Q: What does r2SCAN give for the (101̄0) surface plane of magnesium orthotellurate [R3̄]?
A: The surface energy is 1.53 J/m².

Task: estimate the r²SCAN+rVV10 result for BaGaGeH [P3m1].
Answer: formation energy -0.64 eV per atom